{"formula": "Mg3SSeTe", "sg": "P3m1", "xc": "DFT-LDA", "formation energy [eV per atom]": -1.17}